## reaction Ni(EtCp)2* + H* → Ni(EtCp)* + EtCpH* on Al/Ni-terminated NiAl(110), EtCpH: 1-ethylcyclopentadiene
optB88-vdW//rev-vdW-DF2 results
remark: the same calculation in rev-vdW-DF2 missed its lab check; the path may rise further; only an estimate, as no saddle converged
activation barrier from the separately adsorbed reactants: 1.09 eV

## the reaction cyclo[CH(O)CH2CH2CHCHCH]* + O* → cyclo[CH(O)CH2CHCHCHCH]* + OH* on Rh(111)
r2SCAN+rVV10//rev-vdW-DF2 results
remark: the same calculation in rev-vdW-DF2 missed its lab check; the slab's lower magnetic state isn't used
activation barrier from the separately adsorbed reactants: 1.42 eV

## elementary step AlH(CH3)2* + RuF5* → AlH(CH3)2F* + RuF4* on Al-terminated RuAl(100)
r2SCAN+rVV10//rev-vdW-DF2 results
remark: the same calculation in rev-vdW-DF2 missed its lab check
activation barrier from the separately adsorbed reactants: 0.58 eV

## surface reaction TiBr4* + AlCl2* → AlBrCl2* + TiBr3* on the Al-terminated γ-TiAl(110) surface
r2SCAN+rVV10//rev-vdW-DF2 results
remark: the same calculation in rev-vdW-DF2 missed its lab check; the slab's lower magnetic state isn't used
activation barrier from the separately adsorbed reactants: 0.36 eV

## adsorbed NH3 + adsorbed I → adsorbed NH2 + adsorbed HI on Si-terminated TaSi2(10-12)
r2SCAN+rVV10//rev-vdW-DF2 results
remark: the same calculation in rev-vdW-DF2 missed its lab check; the surface itself rearranges
activation barrier from the separately adsorbed reactants: 1.55 eV

## CH3C(CH2)C(CH3)CHO* + O* → CH3C(CH)C(CH3)CHO* + OH* on Ru(10-15)
rev-vdW-DF2 results
remark: this method missed its lab check
activation barrier from the separately adsorbed reactants: 1.95 eV

## surface reaction WF6* + SiH3* ⟶ WF5* + SiH3F* on the Si-terminated tetragonal WSi2(112) slab
rev-vdW-DF2 results
remark: this method missed its lab check; only an estimate, as no saddle converged
activation barrier from the separately adsorbed reactants: 0.51 eV

## the reaction ScCp2* + AlH3Cl* → ScHCp2* + AlH2Cl* on Al/Sc-terminated Al3Sc(111)
rev-vdW-DF2 results
remark: this method missed its lab check; only an estimate, as no saddle converged
activation barrier from the separately adsorbed reactants: 0.14 eV

## reaction Ru(OH)* + H* → Ru* + H2O* on Ru/Si-terminated CsCl-type RuSi(110)
RPBE//rev-vdW-DF2 results
remark: the saddle is only one stage's, and another may be higher; DFT didn't follow the whole path
activation barrier from the separately adsorbed reactants: 1.10 eV

## reaction Ni(CH2CHCH2)(Cp)* + H* → Ni(Cp)* + CH3CHCH2* on Ni(111)
rev-vdW-DF2 results
remark: this method missed its lab check; the path may rise further; a much lower path may exist; only an estimate, as no saddle converged
activation barrier from the separately adsorbed reactants: 1.20 eV

## surface reaction Al(CH3CH(CH2)CH3)3F(ads) + TaF4(ads) → Al(CH3CH(CH2)CH3)2F(ads) + Ta(CH3CH(CH2)CH3)F4(ads) on Al3Ta(110) with Al termination
rev-vdW-DF2 results
remark: this method missed its lab check; the barrier may be too low, as DFT didn't follow the whole path
activation barrier from the separately adsorbed reactants: 1.34 eV

## reaction of adsorbed H2 with adsorbed F to give adsorbed HF and adsorbed H on the (110) surface of RhAl terminated by both Al and Rh
r2SCAN+rVV10//rev-vdW-DF2 results
remark: the same calculation in rev-vdW-DF2 missed its lab check
activation barrier from the separately adsorbed reactants: 0.76 eV

## the reaction MoHO2Cl* + H* → MoO2Cl* + H2* on Mo(110)
optB88-vdW//rev-vdW-DF2 results
remark: the same calculation in rev-vdW-DF2 missed its lab check
activation barrier from the separately adsorbed reactants: 1.27 eV

## the reaction HI* + O* → OH* + I* on Al-terminated Al3Ti(110)
r2SCAN+rVV10//rev-vdW-DF2 results
remark: the same calculation in rev-vdW-DF2 missed its lab check; the top lies below the separated reactants or products
activation barrier from the separately adsorbed reactants: -0.04 eV

## Me-amd* + H2O* → HMe-amd* + OH* on the Cu(111) surface, HMe-amd: N,N'-dimethylacetamidine, Me-amd: N,N'-dimethylacetamidinate
RPBE//rev-vdW-DF2 results
activation barrier from the separately adsorbed reactants: 0.41 eV

## reaction Mo(N(CH3)2)2(NH)* + H* → Mo(N(CH3)2)(NH)* + HN(CH3)2* on Mo/N-terminated β-Mo2N(001)
RPBE//rev-vdW-DF2 results
remark: the saddle is only one stage's, and another may be higher; DFT didn't follow the whole path
activation barrier from the separately adsorbed reactants: 1.48 eV

## the reaction IrF6* + BH2* → IrF5* + BH2F* on Ir(111)
r2SCAN+rVV10//rev-vdW-DF2 results
remark: the same calculation in rev-vdW-DF2 missed its lab check; a reactant or product has no intact minimum; further bonds break past the saddle
activation barrier from the separately adsorbed reactants: 0.53 eV

## the reaction H2O* + I* → HI* + OH* on Si-terminated Mo3Si(110)
optB88-vdW//rev-vdW-DF2 results
remark: the same calculation in rev-vdW-DF2 missed its lab check
activation barrier from the separately adsorbed reactants: 0.80 eV

## adsorbed NH3 + adsorbed O → adsorbed NH2 + adsorbed OH on Si-terminated CoSi2(111)
rev-vdW-DF2 results
remark: this method missed its lab check; a lower minimum lies just before the saddle; the top lies below the separated reactants or products
activation barrier from the separately adsorbed reactants: -0.33 eV

## reaction NH2* + NH* → NH3* + N* on N/Ti-terminated TiN(100)
r2SCAN+rVV10//rev-vdW-DF2 results
remark: the same calculation in rev-vdW-DF2 missed its lab check
activation barrier from the separately adsorbed reactants: 1.08 eV